silylation channel of the gas-phase MoO$_2$Br$_2$ + SiH$_2$Cl$_2$ reaction leading to MoO$_2$(SiHCl$_2$)Br + HBr by transition-state theory with Eckart tunneling on ωB97M-V//ωB97X-D3(BJ) (remark: not checked against measurements) → log10 of the reaction probability per collision (100 °C, high-pressure limit) -28.5, log10 of the reaction probability per collision (200 °C, high-pressure limit) -23.6, log10 of the reaction probability per collision (300 °C, high-pressure limit) -20.3, log10 of the reaction probability per collision (400 °C, high-pressure limit) -18.0
silylation channel of the gas-phase Al(CH$_3$)$_2$Cl + SiH$_2$Cl$_2$ reaction leading to Al(SiHCl$_2$)(CH$_3$)Cl + CH$_4$ by transition-state theory with Eckart tunneling on ωB97M-V//ωB97X-D3(BJ) (remark: not checked against measurements) → log10 of the reaction probability per collision (100 °C, high-pressure limit) -25.6, log10 of the reaction probability per collision (200 °C, high-pressure limit) -21.4, log10 of the reaction probability per collision (300 °C, high-pressure limit) -18.6, log10 of the reaction probability per collision (400 °C, high-pressure limit) -16.6
the gas-phase ligand exchange Ru(EtCp)(dmpd) + AlH3 → RuH(EtCp) + AlH2(dmpd), dmpd: 2,4-dimethylpentadienyl by transition-state theory with Eckart tunneling on ωB97M-V//ωB97X-D3(BJ) (remark: not checked against measurements; in ωB97M-V at 300 °C it's limited by the products' separation, so only an upper bound; one step's saddle wasn't found in DFT) → log10 of the reaction probability per collision (100 °C, high-pressure limit) -27.7, log10 of the reaction probability per collision (200 °C, high-pressure limit) -21.1, log10 of the reaction probability per collision (300 °C, high-pressure limit) -16.8, log10 of the reaction probability per collision (400 °C, high-pressure limit) -13.8
non-crystalline HfO$_2$ with 6.7 surface OH groups per square nanometer, reaction O-H* + Ru(EtCp)2 → O-Ru(EtCp)* + EtCpH (Ru(EtCp)2 = bis(ethylcyclopentadienyl)ruthenium) at a full inhibitor layer of aniline (bound by aniline + OH* → C6H6N* + H2O; 4.2 per nm²), less one molecule per cell,, A = 1.19 nm², P = 10 Pa by transition-state theory on ωB97M-V//r2SCAN+rVV10 (remark: not checked against measurements; no saddle was found; one patch of a glass that a learned potential made; the products lie above the transition state; with estimated vibrations) → log10 of the reaction probability per collision (250 °C) -15.5
non-crystalline Ta$_2$O$_5$ with 4.7 surface OH groups per square nanometer, reaction O-H* + Ru(EtCp)2 → O-Ru(EtCp)* + EtCpH (Ru(EtCp)2 = bis(ethylcyclopentadienyl)ruthenium) at a full inhibitor layer of acetylacetone (enol) (bound by Hacac + OH* → C5H7O2* + H2O; 3.1 per nm²), A = 1.27 nm², P = 10 Pa by transition-state theory on optB88-vdW//r2SCAN+rVV10 (remark: not checked against measurements; no saddle was found; one patch of a glass that a learned potential made; the products lie above the transition state; the slab has a lower form; with estimated vibrations) → log10 of the reaction probability per collision (250 °C) -12.8
bare Cu(111), reaction SiH3(nBu) → SiH2(nBu)* + H* (SiH3(nBu) = butylsilane), 0.88 nm² cell, gas at 10 Pa by transition-state theory on rev-vdW-DF2//r2SCAN+rVV10 (remark: this method missed its lab check on sticking probabilities; no saddle was found) → log10 of the reaction probability per collision (250 °C) 0.0
TiN(100) (clean surface), reaction [C4H7O]* + Ru(PhEt)(Et-chd) → [C4H7O]Ru(PhEt)* + Et-chd (Ru(PhEt)(Et-chd) = (1-ethyl-1,4-cyclohexadiene)(ethylbenzene)ruthenium) at a full inhibitor layer of butanal (bound by butanal → C4H7O* + ½ H2; 5.6 per nm²), A = 1.78 nm², P = 10 Pa by transition-state theory on r2SCAN+rVV10 (remark: not checked against measurements; from a constrained structure, not a true saddle; with estimated vibrations) → log10 of the reaction probability per collision (250 °C) -49.0
ligand-exchange pathway from CrO$_2$Cl$_2$ + Al(CH$_3$)$_3$ to CrO$_2$(CH$_3$)Cl + Al(CH$_3$)$_2$Cl in the gas phase by transition-state theory with Eckart tunneling on ωB97M-V//ωB97X-D3(BJ) (remark: not checked against measurements) → log10 of the reaction probability per collision (100 °C, high-pressure limit) -7.9, log10 of the reaction probability per collision (200 °C, high-pressure limit) -7.5, log10 of the reaction probability per collision (300 °C, high-pressure limit) -7.3, log10 of the reaction probability per collision (400 °C, high-pressure limit) -7.1
clean rhodium (111) surface, reaction H2 → H* + H*, A = 0.99 nm², P = 10 Pa by transition-state theory on rev-vdW-DF2//r2SCAN+rVV10 (remark: r2SCAN+rVV10 missed its lab check on barriers; its electronic state is in doubt; no saddle was found; r2SCAN+rVV10's magnetism here may be an artefact) → log10 of the reaction probability per collision (250 °C) 0.0
protolysis reaction WCl6(g) + (CH3)2NNH2(g) → W(CH3N(CH3)NH)Cl5(g) + HCl(g) by transition-state theory with Eckart tunneling on ωB97M-V//ωB97X-D3(BJ) (remark: this method missed its lab check on rates) → log10 of the reaction probability per collision (100 °C, high-pressure limit) -14.4, log10 of the reaction probability per collision (200 °C, high-pressure limit) -12.7, log10 of the reaction probability per collision (300 °C, high-pressure limit) -11.6, log10 of the reaction probability per collision (400 °C, high-pressure limit) -10.7
hydroxylated m-ZrO$_2$($\bar{1}$11) surface (4.5 bridging OH/nm²), reaction O-H* + HfCl4 → O-HfCl3* + HCl at a full inhibitor layer of aniline (bound by aniline + OH* → C6H6N* + H2O; 2.3 per nm²), A = 1.33 nm², P = 10 Pa by transition-state theory on rev-vdW-DF2//r2SCAN+rVV10 (remark: not checked against measurements; an unconfirmed saddle; with estimated vibrations) → log10 of the reaction probability per collision (250 °C) 0.0
gas-phase protolysis MoCp(CO)2(NO) + HI → MoI(CO)2(NO) + CpH by transition-state theory with Eckart tunneling on ωB97M-V//ωB97X-D3(BJ) (remark: this method missed its lab check on rates) → log10 of the reaction probability per collision (100 °C, high-pressure limit) -19.2, log10 of the reaction probability per collision (200 °C, high-pressure limit) -16.2, log10 of the reaction probability per collision (300 °C, high-pressure limit) -14.2, log10 of the reaction probability per collision (400 °C, high-pressure limit) -12.8
a-Si$_3$N$_4$ slab terminated by NH$_2$ (4.3 nm⁻²) and NH (4.3 nm⁻²), reaction [C5H7O2]* + Mo(PhEt)2 → [C5H7O2]Mo(PhEt)* + PhEt (Mo(PhEt)2 = bis(ethylbenzene)molybdenum) at a full inhibitor layer of acetylacetone (enol) (bound by Hacac + NH2* → C5H7O2* + NH3; 3.4 per nm²), less one molecule per cell,, A = 1.16 nm², P = 10 Pa by transition-state theory on rev-vdW-DF2//r2SCAN+rVV10 (remark: not checked against measurements; from a constrained structure, not a true saddle; its edge-sharing tetrahedra may be unusually reactive; one patch of a glass that a learned potential made; the slab has a lower form; the top may be a constrained point on the way into the layer; with estimated vibrations) → log10 of the reaction probability per collision (250 °C) -13.0
gas-phase oxidative addition Ir(acac)(cod) + NH3 → IrH(acac)(NH2)(cod), acac: acetylacetonate, cod: 1,5-cyclooctadiene by transition-state theory with Eckart tunneling on ωB97M-V//ωB97X-D3(BJ) (remark: this method missed its lab check on rates; may be far slower at low pressure) → log10 of the reaction probability per collision (100 °C, high-pressure limit) -23.3, log10 of the reaction probability per collision (200 °C, high-pressure limit) -19.3, log10 of the reaction probability per collision (300 °C, high-pressure limit) -16.7, log10 of the reaction probability per collision (400 °C, high-pressure limit) -14.8
the gas-phase oxidative addition RhH(CO)3 + H2 → RhH3(CO)3 by transition-state theory with Eckart tunneling on ωB97M-V//ωB97X-D3(BJ) (remark: this method missed its lab check on rates; a lower saddle may exist; overstated, as the saddle lies below the reactants; may be far slower at low pressure) → log10 of the reaction probability per collision (100 °C, high-pressure limit) -3.9, log10 of the reaction probability per collision (200 °C, high-pressure limit) -3.8, log10 of the reaction probability per collision (300 °C, high-pressure limit) -3.8, log10 of the reaction probability per collision (400 °C, high-pressure limit) -3.7
bare Ru(0001), reaction RuO4 → RuO3* + O* at a full inhibitor layer of ethanol (bound by EtOH → C2H5O* + ½ H2; 5.7 per nm²), 1.57 nm² cell, gas at 10 Pa by transition-state theory on r2SCAN+rVV10 (remark: not checked against measurements; a higher saddle may lie on the way; from a constrained structure, not a true saddle; the inhibitors move aside, over an unknown barrier; with estimated vibrations) → log10 of the reaction probability per collision (250 °C) 0.0
gas-phase reaction Hf(CH3O)3Cp + SiF(OH)(OSiH3)2 → Hf(OSiF(OSiH3)2)(CH3O)3 + CpH, second reactant: a molecular model of a silanol beside a fluoride; surface modeled: silica by transition-state theory with Eckart tunneling on ωB97M-V//ωB97X-D3(BJ) (remark: not checked against measurements) → log10 of the reaction probability per collision (100 °C, high-pressure limit) -12.1, log10 of the reaction probability per collision (200 °C, high-pressure limit) -11.6, log10 of the reaction probability per collision (300 °C, high-pressure limit) -11.1, log10 of the reaction probability per collision (400 °C, high-pressure limit) -10.8
gas-phase reaction Hf(CH3)2Cp2 + cyclo[OSiH2OSiH2] → Hf(OSiH2OSiH2(cyclo[CHCHCHCHCH]))(CH3)2Cp, second reactant: a molecular model of a siloxane ring of two Si; surface modeled: silica by transition-state theory with Eckart tunneling on ωB97M-V//ωB97X-D3(BJ) (remark: not checked against measurements) → log10 of the reaction probability per collision (100 °C, high-pressure limit) -15.6, log10 of the reaction probability per collision (200 °C, high-pressure limit) -13.6, log10 of the reaction probability per collision (300 °C, high-pressure limit) -12.2, log10 of the reaction probability per collision (400 °C, high-pressure limit) -11.2
addition reaction WOCl$_4$ + BCl$_3$ → W(BCl$_2$O)Cl$_5$ in the gas phase by transition-state theory with Eckart tunneling on ωB97M-V//ωB97X-D3(BJ) (remark: not checked against measurements; may be far slower at low pressure) → log10 of the reaction probability per collision (100 °C, high-pressure limit) -12.6, log10 of the reaction probability per collision (200 °C, high-pressure limit) -11.1, log10 of the reaction probability per collision (300 °C, high-pressure limit) -10.1, log10 of the reaction probability per collision (400 °C, high-pressure limit) -9.4
gas-phase reaction MoO2Br2 + Si(OCH3)(OSiH3)3 → MoO2(CH3O)Br + SiBr(OSiH3)3, second reactant: a molecular model of a methoxy group; surface modeled: silica by transition-state theory with Eckart tunneling on ωB97M-V//ωB97X-D3(BJ) (remark: not checked against measurements; part of the path wasn't followed, so the barrier may be higher) → log10 of the reaction probability per collision (100 °C, high-pressure limit) -17.7, log10 of the reaction probability per collision (200 °C, high-pressure limit) -15.7, log10 of the reaction probability per collision (300 °C, high-pressure limit) -14.3, log10 of the reaction probability per collision (400 °C, high-pressure limit) -13.3
gas-phase ligand exchange Pt(MeCp)(CH3)3 + BCl3 → Pt(MeCp)(CH3)2Cl + BCl2CH3 by transition-state theory with Eckart tunneling on ωB97M-V//ωB97X-D3(BJ) (remark: not checked against measurements; part of the path wasn't followed, so the barrier may be higher) → log10 of the reaction probability per collision (100 °C, high-pressure limit) -16.4, log10 of the reaction probability per collision (200 °C, high-pressure limit) -14.4, log10 of the reaction probability per collision (300 °C, high-pressure limit) -13.0, log10 of the reaction probability per collision (400 °C, high-pressure limit) -12.1
MoO$_2$I$_2$ + SiCl$_3$ → MoO$_2$I + SiCl$_3$I (abstraction, gas phase) by transition-state theory with Eckart tunneling on ωB97M-V//ωB97X-D3(BJ) (remark: not checked against measurements; part of the path wasn't followed, so the barrier may be higher; overstated, as the saddle lies below the reactants) → log10 of the reaction probability per collision (100 °C, high-pressure limit) -5.4, log10 of the reaction probability per collision (200 °C, high-pressure limit) -5.5, log10 of the reaction probability per collision (300 °C, high-pressure limit) -5.6, log10 of the reaction probability per collision (400 °C, high-pressure limit) -5.6
gas-phase protolysis Mo(CH2CHCH2)Cp(CO)2 + HCOOH → Mo(CH2CHCH2)(HCOO)(CO)2 + CpH by transition-state theory with Eckart tunneling on ωB97M-V//ωB97X-D3(BJ) (remark: this method missed its lab check on rates; part of the path wasn't followed, so the barrier may be higher) → log10 of the reaction probability per collision (100 °C, high-pressure limit) -27.1, log10 of the reaction probability per collision (200 °C, high-pressure limit) -22.7, log10 of the reaction probability per collision (300 °C, high-pressure limit) -19.7, log10 of the reaction probability per collision (400 °C, high-pressure limit) -17.6
gas-phase conversion of RuOF$_4$ to RuO(NH$_2$NH)F$_3$ via protonolysis by N$_2$H$_4$ with release of HF by transition-state theory with Eckart tunneling on ωB97M-V//ωB97X-D3(BJ) (remark: this method missed its lab check on rates; in ωB97M-V at 300 °C it's limited by collisions, so only an upper bound; overstated, as the saddle lies below the reactants) → log10 of the reaction probability per collision (100 °C, high-pressure limit) 0.0, log10 of the reaction probability per collision (200 °C, high-pressure limit) 0.0, log10 of the reaction probability per collision (300 °C, high-pressure limit) -0.1, log10 of the reaction probability per collision (400 °C, high-pressure limit) -0.3